Within rev-vdW-DF2, the transition state for diffusion of B into the Al-terminated θ-CuAl2(001) surface (B at 1.4 at./nm², between its strongest binding sites on the surface and within 2.15 Å below it) is found to have a maximum host-atom displacement of 0.69 Å and a strain energy in the host matrix of 0.53 eV.

Within PBE0-D3(BJ)//ωB97X-D3(BJ), the gas-phase dissociative electron attachment e⁻ + Ga(CH2SiMe3)Cl2 → GaCl2⁻ + CH2SiMe3 (remark: not checked against measurements) is found to have a thermodynamic threshold (T = 0 K) of 0.22 eV.

Within LAK on r2SCAN geometries, an O atom (bonded to 2 In, 1 Ga and 1 Zn; 2.81 Å from the defect) at interstitial H (charge -1; as a hydroxyl; nearest metals Zn at 2.7 Å, Ga at 2.7 Å, Zn at 2.7 Å, In at 2.8 Å and In at 3.0 Å) in amorphous In-Ga-Zn oxide (In:Ga:Zn = 4:2:3) (remark: such values missed their lab check; a learned potential made the glass; metals trap two of the electrons, and in HSE06 such forms are almost never as stable as charge +1; includes a lasting rearrangement of the glass) is found to have a ¹⁷O quadrupolar coupling constant C_Q of 2.36 MHz.

an isolated neutral Pd–Au atom pair (lowest electronic state found, relative to the separated-atom limit) was studied in scalar-relativistic ωB97M-V (remark: not checked against measurements), where its interatomic potential at 0.4 Å equals 8109.9 eV, its interatomic potential at 0.45 Å equals 5635.8 eV, its interatomic potential at 0.5 Å equals 4032.6 eV, its interatomic potential at 0.6 Å equals 2216.3 eV, its interatomic potential at 0.7 Å equals 1275.0 eV and its interatomic potential at 0.8 Å equals 746.1 eV.

the gas-phase ion-pair formation e⁻ + GaMe2(NC4H8) → GaMe(NC4H8)⁺ + CH3⁻ + e⁻ (ligand: pyrrolidino) was studied in r2SCAN-D4//ωB97X-D3(BJ) (remark: not checked against measurements), where its thermodynamic threshold (T = 0 K) equals 9.19 eV.

the CHCO/Mo(111) adsorption system was studied in optB88-vdW//rev-vdW-DF2 (remark: the same calculation in rev-vdW-DF2 missed its lab check), where its formation energy relative to CH4(g), H2O(g) and H2(g) equals 1.12 eV.

Within r2SCAN with semicore states, an O atom (bonded to 2 Ga and 1 Zn at 1.85 to 2.01 Å) in amorphous In-Ga-Zn oxide (In:Ga:Zn = 1:3:2) (defect-free, quenched sample 5) (remark: such values missed their lab check; a learned potential made the glass) is found to have a ¹⁷O quadrupolar coupling constant C_Q of 3.99 MHz.

gaseous CaBr⁺ (singlet, cation of: calcium monobromide) was studied in ωB97X-D3(BJ), where its Hirshfeld charge on Ca equals 1.26 e and its Hirshfeld charge on Br equals -0.26 e.

An O atom (bonded to 1 In, 1 Ga and 1 Zn at 1.84 to 2.09 Å) in amorphous In-Ga-Zn oxide (In:Ga:Zn = 3:1:2) (defect-free, quenched sample 1) was studied in r2SCAN meta-GGA (remark: such values missed their lab check; a learned potential made the glass), where its ¹⁷O quadrupolar coupling constant C_Q equals 5.55 MHz and its quadrupolar asymmetry parameter ηQ equals 0.58.

Within r2SCAN+rVV10, Te-doped m-ZrO2 (P21/c), 12.5 cat% Te (zero external stress, random alloy modelled by one Zr28Te4O64 SQS) (remark: not checked against measurements) is found to have a pseudocubic lattice parameter, shortest axis of 5.178 Å, an intermediate axis length of the pseudocubic unit cell of 5.222 Å and a length of the longest pseudocubic cell edge of 5.377 Å.

Within transition-state theory on HSE06-D3(BJ)//r2SCAN+rVV10, the reaction O-H* + O-Zr(NMe2)3* → (O)2Zr(NMe2)2* + HNMe2 (later ligand exchange; following O-H* + Zr(NMe2)4 → O-Zr(NMe2)3* + HNMe2; the grafted Zr is bonded to one O and two OH of the surface) on hydroxylated α-Al2O3(0001) with 15.3 bridging OH/nm² (1.37 nm² surface cell) (remark: r2SCAN+rVV10 missed its lab check on barriers; the products lie above the transition state) is found to have a log10 of the rate coefficient for crossing the barrier, in s⁻¹, at 100 °C of 11.8, a log10 of the rate coefficient for crossing the barrier, in s⁻¹, at 200 °C of 12.0, a log10 of the rate coefficient for crossing the barrier, in s⁻¹, at 300 °C of 12.1 and a log10 of the rate coefficient for crossing the barrier, in s⁻¹, at 400 °C of 12.2.

the gas-phase dissociation InMe(nPr) → In(nPr) + CH3 was studied in ωB97M-V//ωB97X-D3(BJ) (remark: not checked against measurements), where its ΔE_diss(0 K) equals 1.18 eV.

an isolated pair of neutral Ne and Ga atoms (lowest electronic state found, relative to the separate atoms) was studied in scalar-relativistic ωB97M-V (remark: not checked against measurements), where its interatomic potential at 1.6 Å equals 3.524 eV, its interatomic potential at 1.8 Å equals 1.718 eV, its interatomic potential at 2 Å equals 0.860 eV, its interatomic potential at 2.2 Å equals 0.427 eV, its interatomic potential at 2.4 Å equals 0.203 eV and its interatomic potential at 2.6 Å equals 0.089 eV.

Within PBEsol on HSE06 geometries, the vacancy-As pair (V_C–As_Si) in 4H-CSi (P63mc, no. 186) (4H polytype, charge +2, spin 1/2, on the hexagonal site of C and the hexagonal site of Si, about C3v symmetry, nucleus: Si with 4 C at 1.87 to 1.90 Å, 3.15 Å from the atom with the most spin, mean of 3 alike) is found to have a spin density integrated over the atom's Voronoi cell of 0.013 electrons.

the 180° domain wall on (11-20) in wurtzite GaN (the armchair inversion boundary, at +3% biaxial strain across the polar axis) was studied in r2SCAN meta-GGA (remark: not checked against measurements), where its EDW equals 310.4 mJ/m², its domain-wall motion barrier per unit wall area equals 257.4 mJ/m² and its polarization change across the domain wall equals 246.3 μC/cm².

a freestanding (001)-oriented ZrO2 thin film 6 cation layers thick, cut from the ferroelectric orthorhombic Pca2_1 phase (polar axis c, with 2 × (OH⁻ added on the positive face and H⁺ added on the negative face) per 27 Å² cell, faces named by its polarization as cut) was studied in one-shot HSE06 on r2SCAN+rVV10 orbitals and geometries (remark: not checked against measurements; the film left that phase as it relaxed, and what it became depends on the search; sensitive to the arrangement of H; the k-mesh can miss a band edge), where its ionization energy (IE) of the surface toward which the polarization points equals 7.92 eV, its IP (P⁻ surface) equals 7.92 eV, its EA (positive polar face) equals 2.46 eV, its electron affinity E_vac − EC on the side with negative bound polarization charge equals 2.46 eV and its calculated bandgap energy (counting any surface states) equals 5.46 eV.

Within LAK with a full core hole on r2SCAN geometries, an O atom (neighbours Zn at 1.92 Å (which has 4 O), Zn at 1.95 Å (4 O), In at 2.15 Å (6 O); 2.3 Å from the defect) at an O vacancy (charge +2; the missing O was bonded to 2 In, 1 Ga and 1 Zn; nearest metals In at 1.9 Å, Zn at 2.0 Å, Ga at 2.4 Å, In at 2.6 Å and Zn at 3.2 Å) in amorphous InGaZnO_x (In/Ga/Zn molar ratio 1/1/4) (1 eV broadening applied, energy calibrant: measured ZnO peak) (remark: not checked against measurements; a learned potential made the glass) is found to have an O K-edge σ_abs at peak 1 of 3 of 1.09 Mb, an O K-edge absorption cross section at the 2nd of 3 peaks of 0.47 Mb and a σ_peak (O K-edge XAS, peak 3 of 3) of 0.40 Mb.

Within r2SCAN meta-GGA, O at the Σ5 (210)[001] symmetric tilt grain boundary in fcc Cu (substituting for Cu 1.0 Å from the boundary plane, one solute atom per 0.86 nm²) (remark: this method missed its lab check) is found to have an energy change on moving the solute from an interstitial site in bulk Cu to the segregation site of -0.99 eV.

the NiSi(111) surface reaction H2O(ad) + O(ad) → 2 OH(ad) (Ni/Si termination) was studied in rev-vdW-DF2 (remark: this method missed its lab check; a lower minimum lies just before the saddle; the top lies below the separated reactants or products), where its activation barrier with respect to the separately adsorbed reactants equals -0.25 eV.

A Zn atom (bonded to 4 O; 2.24 Å from the defect) at an O vacancy (charge +2; the missing O was bonded to 1 Ga and 3 Zn; nearest metals Ga at 2.1 Å, Zn at 2.2 Å, Zn at 2.2 Å, Zn at 2.2 Å and Ga at 3.0 Å) in amorphous Ga-Zn-O with Ga:Zn = 1:1 was studied in HSE06 on r2SCAN geometries (remark: such values missed their lab check; a learned potential made the glass; includes a lasting rearrangement of the glass), where its C_Q(⁶⁷Zn) equals -18.7 MHz.

Within r2SCAN meta-GGA, a Ga atom (bonded to 4 O; 3.64 Å from the defect) at an O vacancy (charge 0; the missing O was bonded to 2 Ga and 2 Zn; nearest metals Ga at 1.4 Å, Ga at 1.6 Å, Zn at 2.1 Å, Zn at 2.6 Å and Ga at 3.4 Å) in amorphous Ga-Zn-O with Ga:Zn = 2:1 (remark: such values missed their lab check; a learned potential made the glass) is found to have a nuclear quadrupole coupling constant C_Q of ⁷¹Ga of 17.4 MHz and a quadrupolar asymmetry parameter ηQ of 0.59.

Within r2SCAN meta-GGA, an O atom (bonded to 3 In at 2.02 to 2.13 Å) in underdense amorphous InGaZnO4 of density 4.75 g/cm³ (defect-free, melt-quenched sample 2) (remark: such values missed their lab check; a learned potential made the glass) is found to have a ¹⁷O quadrupolar coupling constant C_Q of 5.96 MHz and a quadrupolar asymmetry parameter ηQ of 0.78.

Within B2GP-PLYP-D3(BJ)//ωB97X-D3(BJ), the gas-phase dissociative ionization e⁻ + Zn(NHMe)2 → Zn(NHMe)⁺ + NHMe + 2 e⁻ (remark: not checked against measurements; a ground state's spin is unsure) is found to have a thermodynamic threshold (T = 0 K) of 10.88 eV.

Within HSE06-D3(BJ)//r2SCAN+rVV10, the reaction [C2H3O2]* + Ru(cymene)(chd) → [C2H3O2]Ru(cymene)* + chd (Ru(cymene)(chd) = (1,3-cyclohexadiene)(p-cymene)ruthenium) at a full inhibitor layer of acetic acid (bound by AcOH + OH* → C2H3O2* + H2O; 0.7 per nm²) on methylated amorphous SiO2 with 2.8 Si-CH3/nm² and 1.4 OH/nm² (model of SiOCH) (1.45 nm² supercell) (remark: not checked against measurements; one patch of a glass that a learned potential made; the slab may have a lower form) is found to have an energy of the separated products relative to the separated reactants of 2.12 eV.